According to r2SCAN, tetragonal Sr₈NiFe₆RhO₂₄ (P4/mmm, #123) has a max. atomic moment of 3.19 μB, a saturation magnetic polarisation Js of 0.69 T, an abs((N_↑ − N_↓)/(N_↑ + N_↓)) at EF of 62 % and a ferromagnetic stabilization energy relative to the lowest competing magnetic order of 22 meV per magnetic atom.

At the r2SCAN level, rhombohedral GaSn₂TaO₆ (R3, #146) shows a modulus of rigidity (G) of 22 GPa and a modulus of elasticity in tension of 53 GPa.

According to r2SCAN+rVV10, the (0 1 2) facet of orthorhombic WCoP (Pnma, #62) (treated as non-magnetic) has a surface energy per unit area of 2.70 J/m^2.

According to r2SCAN, trigonal Ti₂Hg₂N (P3̄m1, #164) has an average volume per atom of 15.6 Å³/atom.

At the r2SCAN level, the (0 1 0) facet of CrB-type ZrSi (remark: on (010), next to Zr) shows an energy barrier for dissociating gaseous CH₄ on the surface (r²SCAN) of 0.74 eV, a CH₄ dissociation barrier relative to the adsorbed molecule at the r2SCAN level of 0.98 eV, a transition-state (TS) energy for CH₄ splitting at the r2SCAN level of 0.74 eV and a final-state energy for CH₄ dissociation onto adjacent sites (r2SCAN) of -0.20 eV.

According to r2SCAN+U, triclinic V₇SiO₂₀ (P1̄, #2) (remark: the magnetic order is undecided) has a max. atomic moment of 0.65 μB, a saturation magnetic polarisation Js of 0.03 T and a ferromagnetic stabilization energy relative to the lowest competing magnetic order of 0.0 meV per magnetic atom.

At the HSE06 level, Cu2SiTe2Se (Cmc21) shows a computed minimum vertical gap between the valence and conduction bands of 1.20 eV and a computed Eg^SOC of 0.95 eV.

According to r2SCAN, monoclinic Ba₂Cu₅Si₂ (C2/m, #12) has a formation energy of -0.11 eV/atom.

According to r2SCAN, the (1 0 2) facet of tetragonal PaCo₂Si₂ (I4/mmm, #139) has a surface energy per unit area of 2.08 J/m^2.

According to the study of doping limits (r2SCAN+rVV10, against HSE06's band edges), triclinic W₄SbAs₂Se₈ (P1̄, #2) has a CBM energy minus n-type Fermi-level pinning energy of 0.01 eV.

According to r2SCAN, tetragonal ZrAu₄Al₂ (I4/mmm, #139) has a formation energy of -0.44 eV/atom.

At the r2SCAN level, Hf2Nb3C2 (I4/mmm) shows a density of 10.26 g/cm3, a decomposition energy ΔEd (compound minus competing phases) of 63 meV/atom, an energy of cohesion of 7.32 eV/atom and a total density of states (TDOS) at EF of 0.62 per eV per atom.

At the r2SCAN level, orthorhombic UPt₆Ga (Cmmm, #65) shows a density of 18.63 g/cm3, an energy of cohesion of 5.94 eV/atom and a total density of states (TDOS) at EF of 0.501 per eV per atom.

According to r2SCAN+U, Ni(IO3)2 (Pa-3) has a density of 4.80 g/cm3 and a decomposition energy ΔEd (compound minus competing phases) of 29 meV/atom. As measured, Ni(IO3)2 (phase not stated) has a density of 5.07 g/cm³ (298 K).

According to r2SCAN+rVV10, the (1 1 0) facet of orthorhombic Cs₃RbPtTe (Pmc2₁, #26) has a surface energy per unit area of 0.27 J/m^2.

At the RPBE level, the (0001) surface of CuCo2PtTe6 (P-31m) shows a CH₃ adsorption energy (RPBE) of 0.82 eV.

According to r2SCAN+rVV10, tetragonal Ba₂InBi₂F (P4₂/mcm, #132) has a modulus of rigidity (G) of 16 GPa and a modulus of elasticity in tension of 42 GPa.

According to r2SCAN, tetragonal SrAu₂O₄ (I4₁/a, #88) has a modulus of rigidity (G) of 45 GPa and a modulus of elasticity in tension of 119 GPa.

According to r2SCAN+rVV10, orthorhombic BaLaPdGe (Pmmn, #59) has a formation energy of -0.77 eV/atom.

According to r2SCAN+rVV10, the (112) surface of Cd2TeSe (P-4m2) has an ionisation energy of 5.70 eV.

At the PBEsol level, tetragonal Tc₉Al₈Ge₁₀ (I4mm, #107) shows an average volume per atom of 14.1 Å³/atom.

According to r2SCAN, Zr3Te (I-4) has a modulus of rigidity (G) of 43 GPa and a modulus of elasticity in tension of 113 GPa.

At the r2SCAN level, Mg2Sc2Te5 (P63/mmc) shows a formation energy of -1.22 eV/atom.

According to r2SCAN, the (0001) facet of rhombohedral Ta₂CCl (R3̄m, #166) has an electron work function of 3.64 eV.